First-principles data

Task: estimate the r2SCAN on HSE06 geometries result for Au on Si's site next to interstitial vanadium (V, which isn't a vacancy) in diamond cubic Si in Fd-3m (charge -1, spin 3/2, about C3v symmetry, nucleus: Si with 4 Si at 2.36 to 2.43 Å and 1 V at 2.72 Å, 2.72 Å from the atom with the most spin, mean of 3 alike) (remark: sensitive to the k-mesh; the isotropic part lacks core polarization).
Answer: isotropic ²⁹Si hyperfine parameter A$_{iso}$ 3.82 MHz and axial spin-dipolar term b of the ²⁹Si A-tensor (A∥ = a$_{iso}$ + 2b) -2.89 MHz

Task: estimate the PBEsol on r2SCAN geometries result for lithium diffusion via vacancies in NbSi$_{2}$ (niobium disilicide) in P6$_{2}$22 (on Si's site, paired with a vacancy of Si) (remark: not checked against measurements; activation energies built on it missed their lab check).
Answer: migration energy along [001] 0.80 eV, upper limit on the migration energy for diffusion in all three dimensions 1.34 eV and energy of the highest solute–vacancy exchange transition state above the lowest-energy solute–vacancy pair 0.17 eV

Q: What does r2SCAN+rVV10 give for a loss peak (mostly the antisymmetric stretch of H bonded to Mo and Si; the higher in wavenumber of 2 such) in the infrared difference spectrum (after less before, reacting groups only, field normal to the surface, 20 cm-1 line width) of the step SiH2Cl* → SiH2* + Cl* (earlier: SiH2Cl2 dissociates at its bond to Cl) on clean (110) surface of molybdenum (1.1 nm² cell) (remark: such values missed their lab check in r2SCAN+rVV10; the product may have lower forms)?
A: The band position (harmonic approximation) is 1178 cm-1.

Q: What does TASK on r2SCAN geometries give for InAs:Ca (F-43m, [Ca] = 1.1×10²¹ cm⁻³, 6.25% of the In sublattice) (periodic array of neutral dopants, at the undoped r2SCAN+rVV10 lattice, no spin-orbit coupling) (remark: not checked against measurements)?
A: The valence-band shift ΔE$_{v}$ relative to the undoped crystal, aligned at the host cores is 0.019 eV, the band-unfolding weight of the VBM state is 96 %, the percentage contribution of calcium to the valence band maximum (VBM) is 2.6 %, the change in CBM energy due to doping, with the host atom cores as reference is 0.288 eV, the unfolded weight at the conduction band edge E$_{c}$ is 85 % and the percentage contribution of calcium to the conduction band minimum (CBM) is 0.4 %.

Task: estimate the ωB97M-V//r2SCAN+rVV10 result for the reaction Si* + CH3SH(g) → Si(SCH3)* + H* (on O) at a top Si atom (originally bonded to 4 O) on amorphous SiO2 with 1.4 free OH per nm² (1.45 nm² cell) (remark: not checked against measurements; a state may be metastable; another Si also takes a fifth neighbour, which the equation doesn't show; one patch of a glass that a learned potential made; the site is in a strained three-membered ring; the surface is metastable, as it has a lower form).
Answer: reaction energy of the ligand's uptake -1.27 eV

Task: estimate the DD-PBE0 on HSE06 geometries result for a nearest-neighbor P$_{Si}$–P$_{Si}$ pair in sinoite (disilicon dinitride oxide) (charge -1, spin 1/2, about C1 symmetry, nucleus: N with 2 Si at 1.71 to 1.74 Å and 1 P at 1.73 Å, 1.73 Å from the atom with the most spin) (remark: this charge is never the stable one).
Answer: ¹⁴N Fermi contact hyperfine constant 2.15 MHz, axial part b of the ¹⁴N hyperfine interaction (A∥ = a$_{iso}$ + 2b) 3.16 MHz, e²Qq/h (¹⁴N) -2.62 MHz and Voronoi atomic spin population ρ 0.069 electrons

Q: What does HSE06 give for a nearest-neighbor La$_{Zr}$–Y$_{Hf}$ pair in ordered Hf$_{0.5}$Zr$_{0.5}$O$_{2}$ in Pc (polar orthorhombic phase, Hf and Zr in alternate (001) planes, charge -1, spin 1/2, about C1 symmetry, nucleus: Zr with 7 O at 2.03 to 2.31 Å, 2.13 Å from the atom with the most spin) (remark: this charge is never the stable one; the sign means little, as η is near 1)?
A: The quadrupole interaction constant eQV_zz/h for zirconium-91 is 33.1 MHz and the quadrupole asymmetry parameter is 0.98.

Q: What does HSE06 on r2SCAN geometries give for an O atom (bonded to 2 In and 2 Zn; 2.92 Å from the defect) at an O vacancy holding two H (charge 0; as two H on metals; the missing O was bonded to 1 Ga and 2 Zn; nearest metals Ga at 1.9 Å, Zn at 1.9 Å, Zn at 2.1 Å, Zn at 3.1 Å and Ga at 3.3 Å) in non-crystalline In–Ga–Zn oxide with [In]:[Ga]:[Zn] = 1:1:2 (remark: such values missed their lab check; a learned potential made the glass)?
A: The C_Q (e²qQ/h) of ¹⁷O is -3.47 MHz.

Task: estimate the HSE06 result for V_As near the Al$_{2}$O$_{3}$/As-terminated In$_{0.5}$Ga$_{0.5}$As(001) interface (6.8 Å into the In0.5Ga0.5As from interface 1, the upper As-terminated (001) face of In0.5Ga0.5As against Al2O3, at a site bonded to 2 Ga + 2 In, Fermi level at the VBM of In0.5Ga0.5As, against grey As) (remark: one site in one model; the defect moves or rebonds away from this site; not converged with the cell's size; not checked against measurements).
Answer: defect formation energy in charge state -3 5.37 eV

Q: What does LDA give for anatase TiO$_{2}$ co-doped with 1 Al and 1 P on Ti sites per 16 formula units (lowest arrangement found, stress-free, space group P1, the ideal anatase cell's axes a ≤ b) (remark: the same calculation in r2SCAN+rVV10 missed its lab check; the cell is polar, so this may be a frozen ferroelectric's response)?
A: The polar soft-mode frequency ω$_{SM}$ along a is 269 cm-1, the soft-mode fraction of the ionic dielectric constant along b is 0.20 and the ratio of the soft-mode dielectric strength to the ionic permittivity along c is 0.30.

Task: estimate the r2SCAN+rVV10//rev-vdW-DF2 result for the reaction Al(N(CH3)2)3* → Al(N(CH3)2)2* + N(CH3)2* on Al/Cu-terminated θ-CuAl2(101) (remark: the same calculation in rev-vdW-DF2 missed its lab check).
Answer: activation barrier relative to the adsorbed reactant 0.50 eV and TS energy vs. gas-phase reactant -2.20 eV

Task: estimate the spin-polarized r2SCAN+rVV10 on geometries relaxed without spin result for a short-circuited metal-insulator-metal stack (metal: Pt(111), insulator: wurtzite Al$_{0.67}$Sc$_{0.33}$N(0001)) (8 cation planes thick, ordered alloy with zigzag chains of the rarer cation, fcc Pt strained to fit the film, abrupt single-domain model, polarized from bottom to top, with one N vacancy in the outermost layer at the top interface, one per 55 Å², neutral cell) (remark: not checked against measurements).
Answer: formation energy of a vacancy with respect to N$_{2}$ at 0 K, without correction 2.15 eV

Q: What does DD-PBE0 on HSE06 geometries give for a nearest-neighbor C$_{O}$–S$_{O}$ pair in baddeleyite-type hafnium dioxide (charge -1, spin 1/2, on the O site with 4 Hf at a mean 2.20 Å and the O site with 3 Hf at a mean 2.08 Å, about C1 symmetry, nucleus: S with 4 Hf at 2.37 to 3.02 Å, 1 C at 2.39 Å and 1 O at 2.70 Å, part of the defect, 2.39 Å from the atom with the most spin) (remark: this charge is never the stable one)?
A: The Voronoi atomic spin population ρ is 0.211 electrons.

Task: estimate the r²SCAN result for an extra N atom in amorphous Al60Ti40 (in one cell, at the most stable site, with nearby atoms Ti 1.98, Ti 2.00, Al 2.10, Ti 2.10, Ti 2.15, Ti 2.18 Å away) (remark: a learned potential made the glass).
Answer: Bader atomic charge q(N) -2.02 e, approximate partial volume of N 2.6 Å^3, N-induced change in total cell magnetization 1.04 Bohr magnetons and largest displacement of any host atom (here Ti) 0.29 Å

Q: What does r²SCAN give for a Zn atom (bonded to 4 O; 3.31 Å from the defect) at an O vacancy (charge +2; the missing O was bonded to 1 Ga and 2 Zn; nearest metals Zn at 2.3 Å, Zn at 2.6 Å, Ga at 2.9 Å, Zn at 3.1 Å and Zn at 3.1 Å) in amorphous Ga-Zn-O with Ga:Zn = 1:2 (remark: not checked against measurements; a learned potential made the glass; without the cell's charged background, about 0.2 eV higher per unit of positive charge; with the core hole its sign may differ)?
A: The Zn 1s binding energy shift in the initial-state approximation, relative to the Zn mean in the pristine film is 0.09 eV and the Zn 1s binding energy shift in the initial-state approximation, relative to the same atom without the defect is 0.03 eV.

Task: estimate the r2SCAN+rVV10 result for the reaction NH3(g) → N(surface) + 3/2 H2(g) on N-covered W(110) at a coverage of 4.7 N atoms/nm², starting from the clean surface (0.85 nm² cell) (remark: this method missed its lab check).
Answer: coverage-averaged reaction energy, 0 → this coverage -1.18 eV

Q: What does PBEsol give for a perovskite SrHfO$_{3}$ supercell of 8 formula units with 1 Hf replaced by Zn and another 2 by Nb (lowest arrangement found, stress-free, space group P-1, pseudocubic axes a ≤ b ≤ c) (remark: not checked against measurements)?
A: The a-axis length is 4.030 Å, the unit cell parameter b is 4.044 Å, the c lattice parameter is 4.052 Å, the V per formula unit is 66.04 Å^3, the mean bridging-anion bond angle between neighbouring octahedra is 158.0 ° and the largest deviation of α, β or γ from 90° is 0.3 °.

Q: What does harmonic transition-state theory on optB88-vdW//rev-vdW-DF2 give for the adsorbate reaction HF* + O* ⟶ OH* + F* on the (111) surface of platinum (remark: the same calculation in rev-vdW-DF2 missed its lab check on barriers)?
A: The log10 of the forward rate coefficient in s⁻¹ per surface site at 200 °C, for unit coverages of the reactants is 5.5, the log10 of the forward rate coefficient in s⁻¹ per surface site at 300 °C, for unit coverages of the reactants is 6.5 and the log10 of the forward rate coefficient in s⁻¹ per surface site at 400 °C, for unit coverages of the reactants is 7.2.

Task: estimate the TASK on r2SCAN geometries result for Fd-3m diamond doped to a level of 5.5×10²¹/cm³ by replacing 3.12% of its C with As (periodic array of neutral dopants, at the undoped r2SCAN lattice, no spin-orbit coupling) (remark: the same calculation in HSE06 missed its lab check; the Fermi level is uncertain).
Answer: Fermi level relative to the valence band maximum 4.583 eV

Task: estimate the HSE06 result for a nearest-neighbor Ge$_{Al}$–N$_{O}$ pair in alpha-aluminium oxide (charge +1, spin 1/2, about C1 symmetry, nucleus: Al with 5 O at 1.82 to 2.01 Å and 1 N at 2.10 Å, 2.1 Å from the atom with the most spin) (remark: the isotropic part lacks core polarization).
Answer: isotropic ²⁷Al HFCC 0.25 MHz and ²⁷Al anisotropic hyperfine constant b (A∥ = a + 2b) 3.75 MHz

Q: What does BEEF-vdW on rev-vdW-DF2 geometries give for an ordered monolayer of the amine C18H39N (R-NH2 → RNH2*, R = octadecyl) on bare CoSi2(111), ending in a Si-Co-Si trilayer (remark: this kind of calculation missed its lab check; at one density or more, not every molecule is bonded to the surface)?
A: The coverage Γ of lowest E per molecule (tested at 3.28, 4.1 and 5.47) is 3.28 molecules/nm².

Q: What does r²SCAN give for an O atom (bonded to 1 Ga and 2 Zn; 2.84 Å from the defect) at an O vacancy (charge 0; the missing O was bonded to 1 Ga and 3 Zn; nearest metals Zn at 1.6 Å, Ga at 1.6 Å, Zn at 1.8 Å, Ga at 3.0 Å and Zn at 3.0 Å) in amorphous Ga-Zn-O with Ga:Zn = 1:1 (remark: not checked against measurements; a learned potential made the glass; with the core hole its sign may differ)?
A: The O 1s binding energy shift in the initial-state approximation, relative to the O mean in the pristine film is -0.48 eV and the O 1s binding energy shift in the initial-state approximation, relative to the same atom without the defect is 0.01 eV.

Task: estimate the r²SCAN result for F at the coincidence-site interface formed by Cu(111) and 3C-SiC(-1-1-1) with C termination (one solute atom per 0.72 nm², matched at 13:9 surface cells, rotated by 13.9°, SiC strained by -1.4% and -1.4%) (remark: not checked against measurements; an idealized interface, with no sites tried inside the SiC).
Answer: free-surface segregation energy of a solute from a substitutional site in bulk Cu to the Cu fracture surface (negative if bound) -2.43 eV

Task: estimate the rev-vdW-DF2 result for an ordered monolayer of the thiol C6HF5S (R-SH → RS* + H*, R = pentafluorophenyl, H* on a surface anion) on bare anatase TiO2(101) (2.58 molecules per nm², 1 per cell) (remark: this kind of calculation missed its lab check).
Answer: adlayer thickness from the outermost atom of the uncoated surface to that of the adsorbates, disregarding hydrogen 4.6 Å

Task: estimate the transition-state theory on PBEsol with r2SCAN+rVV10's prefactor result for a lone S ad-atom directly on InAs(110), with no layer in between (remark: the same calculation in r2SCAN+rVV10 missed its lab check on barriers).
Answer: adatom hop rate per path along the second-easiest diffusion direction at 25 °C 0.0027 s⁻¹, adatom hop rate per path along the second-easiest diffusion direction at 100 °C 3.3 s⁻¹, adatom hop rate per path along the second-easiest diffusion direction at 250 °C 11000 s⁻¹ and adatom hop rate per path along the second-easiest diffusion direction at 400 °C 970000 s⁻¹

Q: What does HSE06 on r2SCAN+rVV10 geometries give for AlN, layered hexagonal, buckling suppressed by constraint, cation-site dopants Mg (16.7%) and Hf (16.7%) (clamped to the wurtzite phase's (0001) plane at +1% biaxial strain, one quasi-random Al32Mg8Hf8N48 cell) (remark: not checked against measurements)?
A: The valence band offset (this phase's VBM minus the wurtzite film's, aligned on the anions) is 0.78 eV and the conduction-band minimum (CBM) position vs. that of the WZ film, with energies lined up at the anions is -0.67 eV.

Task: estimate the r²SCAN result for a nearest-neighbor V$_{Zn}$–V$_{Zn}$ pair in zinc-blende ZnSe in F-43m (in its lowest form at each charge) (remark: the pair may not be bound; not checked against measurements).
Answer: V$_{rel}$ (q = -4, E$_{F}$ = VBM) -17.6 Å^3, relaxation volume of the defect with charge -4, electron chemical potential at the CBM -59.7 Å^3, lower bound over defect orientations of the formation energy change per unit tensile biaxial strain in the (001) plane, charge -4, Fermi level at VBM 55 meV/%, max. slope of formation energy vs. (001) biaxial tensile strain across orientational variants of the defect, q = -4, E$_{F}$ = VBM 68 meV/%, strain derivative of the defect formation energy for uniaxial stress along [110] (tensile strain positive), charge state -4, E$_{F}$ at the VBM, minimum over defect orientations 28 meV/% and strain coefficient of the formation energy (tension positive) for uniaxial loading along [110] with free lateral relaxation, most positive over orientations, charge -4, Fermi level at E$_{V}$ 39 meV/%

Task: estimate the LAK on r2SCAN geometries result for a Zn atom (bonded to 3 O and 1 H; to 4 O without the defect; 1.72 Å from the defect) at interstitial H (charge -1; as H on metal; nearest metals Zn at 1.7 Å, Zn at 1.7 Å, Zn at 2.1 Å, Zn at 2.6 Å and In at 3.1 Å) in amorphous In-Zn oxide (In:Zn = 1:5) (remark: such values missed their lab check; a learned potential made the glass; usually not the lowest form at this charge).
Answer: ⁶⁷Zn quadrupolar coupling constant C_Q 20.3 MHz

Task: estimate the HSE06 result for a Si atom (bonded to 2 O at 1.60 to 1.90 Å, 1 C at 1.90 Å and 1 Si at 2.44 Å; 1.6 Å from the defect's centre; 0.6 Å into the amorphous SiO2 from the interface) at an O vacancy with added H (charge +1; 0.7 Å into the amorphous SiO2 from the interface) in a stack of SiO$_{2}$ film on (11-20)-oriented 4H-SiC (remark: one small model of the interface; the passivant doesn't stay bonded at the defect).
Answer: ground-state Si partial charge from intrinsic atomic orbitals 1.16 e

Task: estimate the DD-RSH-CAM result for Li on Ti's site in tetragonal PbTiO3 in P4mm.
Answer: shortest Li–O separation, defect charge -1 1.93 Å, Li off-site displacement, q = -1 0.37 Å, shortest Li–O separation, defect charge -2 1.97 Å, Li off-site displacement, q = -2 0.08 Å, shortest Li–O separation, defect charge -3 1.94 Å and Li off-site displacement, q = -3 0.23 Å

Task: estimate the HSE06 result for a nearest-neighbor As$_{Ga}$–Te$_{As}$ pair in zinc-blende gallium(III) arsenide (in its lowest form at each charge).
Answer: lowest eigenvalue of the elastic dipole tensor in charge state 0 (positive for lattice expansion) 8.0 eV, P$_{2}$ (q = 0), elastic dipole tensor eigenvalue with P$_{1}$ ≤ P$_{2}$ ≤ P$_{3}$ (positive for expansion) 8.0 eV and largest eigenvalue of the defect force-dipole tensor at charge 0 (positive when the defect expands the lattice) 8.6 eV

Q: What does PBEsol give for the band of the Si-H stretch of SiH bonded to two C and Si (one mode per cell) beside the reacting site before the step C2H2(g) → C2H2* (at the two atoms of one dimer (bare Si and bare Si)) on otherwise H-saturated 3C-SiC(001)-2×1 (1.5 nm² cell) (remark: not checked against measurements)?
A: The IR intensity per cell with the field normal to the surface is 5.4 km/mol.